Compound, Case, Method, Remark, Result
Si/Ti-terminated TiSi(210) with one Si atom 3.4 Å below the surface replaced by H, "axes b < c < a, H sits at the side of the vacancy, whose formation is included", rev-vdW-DF2, this method missed its lab check on pure metals, "substitution energy (H taken from gaseous ½ H2, Si returned to solid Si) 1.79 eV; segregation energy (from the like site 5.0 Å deep, negative if this site is favored) -0.05 eV"
substitutional Pd at a top-layer Al site of the Al-terminated θ-CuAl2(001) surface, Pd relaxes off the site, r2SCAN+rVV10 on rescaled rev-vdW-DF2 geometries, the same calculation in rev-vdW-DF2 missed its lab check on pure metals, "substitution energy (Pd taken from solid Pd, Al returned to solid Al) -0.81 eV; segregation energy (from the like site 4.7 Å deep, negative if this site is favored) 0.00 eV"
W_Ni substitutional defect in amorphous Ni55W45, mean over sites, r²SCAN, not checked against measurements; a learned potential made the glass, substitution energy (against bulk W and bulk Ni) 0.69 eV
Ru in place of one Si atom 5.1 Å below the Si/Ti-terminated Ti5Si3(0001) surface, -, BEEF-vdW on rescaled rev-vdW-DF2 geometries, "the same calculation in rev-vdW-DF2 missed its lab check on pure metals; run without spin, though it may be magnetic", "substitution energy (Ru taken from solid Ru, Si returned to solid Si) 1.68 eV"
Au_Ni substitutional defect in amorphous Ni55W45, mean over sites, r²SCAN, not checked against measurements; a learned potential made the glass, substitution energy (against bulk Au and bulk Ni) 1.16 eV
substitutional Rh on the Ti site 4.2 Å below the Si-terminated C49-TiSi2(021) surface, axes a < c < b, rev-vdW-DF2, this method missed its lab check on pure metals; the real surface would probably be partly covered by its own adatoms, "substitution energy (Rh taken from solid Rh, Ti returned to solid Ti) 1.76 eV; segregation energy (from the like site 4.5 Å deep, negative if this site is favored) 0.02 eV"
Pd-substituted Al(111) (one host atom replaced in the top layer), -, r2SCAN+rVV10 on rescaled rev-vdW-DF2 geometries, the same calculation in rev-vdW-DF2 missed its lab check on pure metals, "substitution energy (Pd taken from solid Pd, Al returned to solid Al) -1.49 eV; segregation energy (from the like site 4.7 Å deep, negative if this site is favored) -0.06 eV"
single Rh_Al defect in the first atomic layer of Al3Sc(111) (Al/Sc termination), Rh relaxes off the site, rev-vdW-DF2, this method missed its lab check on pure metals, "substitution energy (Rh taken from solid Rh, Al returned to solid Al) -0.48 eV; segregation energy (from the like site 4.9 Å deep, negative if this site is favored) 0.39 eV"
S in place of one Si atom 3.8 Å below the Co/Si-terminated CoSi2(110) surface, -, rev-vdW-DF2, this method missed its lab check on pure metals, "substitution energy (S taken from gaseous H2S minus H2, Si returned to solid Si) 0.75 eV"
Sc substituting for one Ir atom 0.7 Å beneath the stepped Ir(211) surface, -, RPBE on rescaled rev-vdW-DF2 geometries, the same calculation in rev-vdW-DF2 missed its lab check on pure metals, "substitution energy (Sc taken from solid Sc, Ir returned to solid Ir) -2.78 eV; segregation energy (from the like site 4.6 Å deep, negative if this site is favored) -1.00 eV"
Ti_Nb substitutional defect in amorphous Ni60Nb40, mean over sites, PBEsol on r2SCAN geometries, not checked against measurements; a learned potential made the glass; only 2 sites gave a value, substitution energy (against bulk Ti and bulk Nb) -0.37 eV
Mg substituting for one Ru atom 2.3 Å beneath the stepped Ru(10-15) surface, -, BEEF-vdW on rescaled rev-vdW-DF2 geometries, the same calculation in rev-vdW-DF2 missed its lab check on pure metals, "substitution energy (Mg taken from solid Mg, Ru returned to solid Ru) 0.27 eV; segregation energy (from the like site 3.9 Å deep, negative if this site is favored) -0.14 eV"